Computed values

Compound  Case  Method  Remark  Result
amorphous Ta2O5 with 4.7 OH per 100 Å² of surface  reaction O-H* + MoO2Cl2 → O-MoO2Cl* + HCl, 1.27 nm² supercell  r2SCAN+rVV10  one patch of a glass that a learned potential made; other bonds change too; the slab has a lower form  length of the new Mo-O bond in the product 1.81 Å
amorphous In-Ga-Zn oxide (In:Ga:Zn = 1:3:6)  O atom (bonded to 1 In and 2 Zn; 3.14 Å from the defect) at an O vacancy (charge +2; the missing O was bonded to 1 In, 2 Ga and 1 Zn; nearest metals Zn at 2.3 Å, In at 2.6 Å, Ga at 2.8 Å, Ga at 2.9 Å and Ga at 3.1 Å)  DFT-r2SCAN  not checked against measurements; a learned potential made the glass; without the cell's charged background, about 0.2 eV higher per unit of positive charge; with the core hole its sign may differ  initial-state O 1s binding-energy shift (relative to its element's mean in the defect-free film) -0.36 eV; initial-state O 1s binding-energy shift (relative to the same atom without the defect) 0.08 eV
Si–Cl cleavage reaction of SiCl2(OH)-Cl with OH⁻ in water  3 extra explicit H2O, [etchant] = 1 M, associative pathway  DLPNO-CCSD(T)/CBS//B3LYP-D4 plus ωB97M-V/SMD solvation  this method missed its lab check  Gibbs energy barrier at 25 °C (largest rise from the reactants or any minimum reached first) 78.7 kJ/mol; log10 of the Eyring rate per bond in s⁻¹ (25 °C, 1 mol/L of etchant) -1.0
isolated neutral C–Ne diatomic system  lowest-lying state found, central collision (b = 0), energy in the centre-of-mass frame  scalar-relativistic CCSD(T)  not checked against measurements  distance of closest approach (at 1 eV) 1.688 Å; distance of closest approach (at 3 eV) 1.366 Å; distance of closest approach (at 10 eV) 1.037 Å; distance of closest approach (at 30 eV) 0.808 Å; distance of closest approach (at 100 eV) 0.594 Å; distance of closest approach (at 300 eV) 0.420 Å
gas-phase dissociative ionization e⁻ + GaMe3(OMe2) → GaMe3 + Me2O⁺ + 2 e⁻  -  PBE0-D3(BJ)//ωB97X-D3(BJ)  not checked against measurements  thermochemical threshold energy at 0 K 10.06 eV
Al(CH3)2 on RuAl(100) with Al termination and an Ru precoverage of 22.3 per nm²  surface cell area 1.07 nm²  rev-vdW-DF2  this method missed its lab check on clean surfaces; the program warned about an electronic state; an adsorbed state may be short-lived; the layer is metastable  formation energy (against Al(s), CH4(g) and H2(g)) -1.85 eV; change in adsorption energy from the clean surface (positive if weaker) -2.70 eV
otherwise Cl-terminated Ge(001)-(2×1)  reaction SiH4(g) → SiH3* + H* (dissociative adsorption) at the two atoms of one dimer (bare Ge and bare Ge), 2.56 nm² surface cell  HSE06-D3(BJ)//r2SCAN+rVV10 with a ωB97M-V cluster correction  not checked against measurements; the adsorbed state is at another site  adsorption energy before reaction (negative if bound) -0.76 eV
amorphous In-Zn oxide (In:Zn = 1:5)  O atom (bonded to 4 Zn at 1.95 to 2.04 Å) (the lower in coupling of 2 such), defect-free, quenched sample 1  r2SCAN with semicore states  such values missed their lab check; a learned potential made the glass  quadrupole coupling C_Q of ¹⁷O -2.12 MHz
polar o-phase (Pca21) ZrO2 (101) film with 8 layers of metal ions and vacuum on both sides  P ∥ c, 3 H2O(ads) per face, 37 Å² cell  LDA on r2SCAN+rVV10 geometries  not checked against measurements  energy of the crystal that it was cut from relative to the bulk monoclinic (P21/c) phase 40.1 meV per cation
CH2CH* → C2H2* + H* on the Si-terminated Mo5Si3(110) surface  -  optB88-vdW//rev-vdW-DF2  the same calculation in rev-vdW-DF2 missed its lab check; the barrier may be too low, as DFT didn't follow the whole path  activation barrier from the adsorbed reactant 0.79 eV
gas-phase reaction SnH3Me → SnH3 + Me  -  r2SCAN-D4//PBE0-D3(BJ)  -  bond dissociation enthalpy at 298 K 262.9 kJ/mol
gaseous TaF4(OiPr)  name: tetrafluoro(isopropoxo)tantalum  binary-encounter-Bethe (BEB) theory on Hartree-Fock orbitals with an ωB97M-V threshold  not checked against measurements; Hartree-Fock's electronic state may differ from DFT's  electron-impact ionization rate coefficient (Maxwellian electrons, kT = 2 eV) 7.9e-17 m³/s; electron-impact ionization rate coefficient (Maxwellian electrons, kT = 3 eV) 9.9e-16 m³/s; electron-impact ionization rate coefficient (Maxwellian electrons, kT = 5 eV) 9.7e-15 m³/s; electron-impact ionization rate coefficient (Maxwellian electrons, kT = 10 eV) 7.1e-14 m³/s